First-principles data

ZnY₂Se₄ (I-42m, #121)
functional: GLLB-SC
hole effective mass m_h* harmonically averaged over directions: 0.965 m_0